Simulation summary

formula  symmetry  case  theory  remark  result
Zr3AuC  Cmcm  (110) surface, 9.7 Å film  r²SCAN  -  density of states N(E) averaged over approximately EF ± 0.2 eV 0.658 states/eV per atom
In1 Sc1 Zn1  P-62m  (10-10) face, 19.7 Å slab  HSE06  -  electron work function 4.00 eV
Ca2Zn7Al  P-4m2  neutral Ca interstitial, 30-atom cell, from the pure elements  SevenNet-0 (machine-learned potential)  -  defect formation energy 1.74 eV
Al2 Ca4 Cu3 Zn3  Pm  -  r²SCAN  doubtful  formation energy referenced to the P63/mmc phases of Ca2Zn3Al and Ca2Cu3Al -0.596 meV/atom
As11 Ga6 In6 P1  Amm2  -  PBEsol  -  cell volume per atom 26.4 A^3/atom
CoAlSi  F-43m  -  r²SCAN  -  unit-cell parameter a 5.454 Å
Bi2InSe4Cl  C2/m  neutral Bi vacancy, 24-atom cell  PBEsol  -  avg. 1NN radial relaxation around the defect (+ outward, − inward) -0.225 Å; largest displacement of a host atom 1.029 Å
Ag1 Cu8  R-3  -  r²SCAN  -  density of states N(E) averaged over approximately EF ± 0.2 eV 0.288 states/eV per atom